First-principles data

amorphous In-Ga oxide (In:Ga = 1:2), In atom (bonded to 5 O; 2.55 Å from the defect) at an O vacancy holding one H (charge +1; as H on metal; the missing O was bonded to 3 Ga; nearest metals Ga at 1.6 Å, Ga at 2.8 Å, Ga at 2.9 Å, In at 3.1 Å and Ga at 3.5 Å) | r2SCAN meta-GGA (remark: such values missed their lab check, which had only other elements; a learned potential made the glass) | quadrupole coupling C_Q of ¹¹⁵In 334 MHz | field-gradient asymmetry η 0.43
a-In–Ga–Zn–O with cation ratio In:Ga:Zn = 10:1:1, O atom (bonded to 4 In; 3.44 Å from the defect) at an O vacancy holding two H (charge +2; as one H on metal and a hydroxyl; the missing O was bonded to 3 In and 1 Ga; nearest metals Ga at 1.8 Å, In at 2.2 Å, In at 2.5 Å, In at 2.8 Å and In at 3.6 Å) | HSE06 on r2SCAN geometries (remark: such values missed their lab check; a learned potential made the glass; includes a lasting rearrangement of the glass) | quadrupole coupling C_Q of ¹⁷O -3.33 MHz